Simulation summary

## Cl_i in amorphous InGaZnO4 with a low mass density of 5.24 g/cm³, Fermi level at the conduction band minimum, against ½Cl2
DD-PBE0 results
remark: a learned potential made the glass; not checked against measurements
SD of E_form over sites (charge state -1): 0.21 eV

## hydrogen interstitial (H_i) in amorphous Sn-Zn oxide with Sn:Zn = 2:1, Fermi level at the conduction band minimum, against ½H2
DD-PBE0 results
remark: a learned potential made the glass; not checked against measurements; some of its traps are shallow in r2SCAN, and may ionise in a larger cell
SD of E_form over sites (charge state -1): 0.60 eV

## an O vacancy in amorphous Ga-Sn-Zn oxide (Ga:Sn:Zn = 1:2:4), Fermi level at the conduction band minimum, against ½O2
DD-PBE0 results
remark: a learned potential made the glass; not checked against measurements
SD of E_form over sites (charge state +2): 0.89 eV

## hydrogen interstitial (H_i) in amorphous In-La oxide with In:La = 5:1, Fermi level at the conduction band minimum, against ½H2
HISS results
remark: a learned potential made the glass; not checked against measurements; some of its traps are shallow in r2SCAN, and may ionise in a larger cell
SD of E_form over sites (charge state -1): 0.40 eV

## substitutional Cl at the O site in a-InGaZnO with In:Ga:Zn = 3:2:1, Fermi level at the conduction band minimum, against ½Cl2 and ½O2
DFT-HSE06 results
remark: a learned potential made the glass; not checked against measurements
SD of E_form over sites (charge state +1): 0.54 eV

## an O vacancy in amorphous SnO2, Fermi level at the conduction band minimum, against ½O2
HISS results
remark: a learned potential made the glass; not checked against measurements
SD of E_form over sites (charge state +2): 0.63 eV